Computed values

PET-OMat-S (machine-learned potential) run on tantalum tungsten chromium nitride TaWCr2N2 (space group P4mm, no. 99) finished: shear modulus (Hill average) = 146.8 GPa, Young's modulus (Hill average) = 379.5 GPa, elastic constant C11 = 509.1 GPa, elastic constant C12 = 334.5 GPa, elastic constant C13 = 143.0 GPa, elastic constant C33 = 513.9 GPa